First-principles data

CdAs2 (I4122), Sc substituting for Cd, 1 in 8; DFT (PBEsol); substitution energy -0.88 eV